Simulation summary

formula, space group, system, functional, remark, result
S1 Se3 Ta1 W1, P3m1, -0.75% isotropic strain within the (0001) plane, PBE+D3(BJ), -, volume 20 Å³ per atom
Pb3 S2 Se1, P-3m1, +1.6% isotropic strain within the (0001) plane, HSE06, -, calculated smallest direct gap 0.512 eV
face-centered cubic palladium, -, -, r2SCAN, -, density of states within about 0.2 eV of the Fermi level 2.067 states/eV per atom; mean Fermi velocity 2.874 10⁵ m/s
W6CdSiSe6, P-6, -, LDA, -, density of states within about 0.4 eV of the Fermi level 0.342 states/eV per atom
LiPbGe, P63/mmc, -, LDA, -, energy of formation -0.1 eV per atom
CdSnAs2, P-4m2, -, SevenNet-l3i5 (machine-learned potential), -, volume 30 Å³ per atom
Ba2ZrTiO6, P4/mmm, "+2.4% biaxial strain in the (001) plane, other dimensions held", PBEsol, -, mean electron mass 0.60 electron masses
Ag3 Bi1, P-6m2, -, r2SCAN, -, density of states within about 0.2 eV of the Fermi level 0.346 states/eV per atom; mean Fermi velocity 9.365 10⁵ m/s
In2AlN3, Immm, on the lattice of Sc2AlN3, mBJ, -, calculated smallest direct gap 3.116 eV
Bi1 Nb1 Te4, P21/m, -, r2SCAN+D3(BJ), -, shortest distance from Te to its first shell of neighbours 2.764 Å; longest distance from Te to its first shell of neighbours 3.799 Å
EuPtGe2, Immm, -, PBE+U, -, largest spin moment on one atom 6.710 μB
WMo3S3Se5, P3m1, +1.6% biaxial strain in the (0001) plane, PBE+D3(BJ), -, "hole mass (harmonic mean over directions) 0.832 m_e; energy relative to the unstrained cell 6.886 meV/atom; mean in-plane stress, positive in tension 3.714 GPa"
M'-yttrium tantalate, P2/c, -2.25% isotropic strain within the (001) plane, MACE-MPA-0 (machine-learned potential), -, "energy relative to the unstrained cell 9.377 meV/atom; mean in-plane stress, positive in tension -5.560 GPa"
ordered SnS0.5Se1.5, -, two-dimensional structure, HSE06, -, ionization potential 6.6 eV
Mo2 N3 V1, P-3m1, -, AM05+SOC, doubtful: it includes the strain energy of another functional's geometry, energy relative to the P-6m2 order -12.06 meV/atom
Nb1 O1 Te1, -, two-dimensional structure, PBEsol, -, density of states within about 0.2 eV of the Fermi level 1.050 states/eV per atom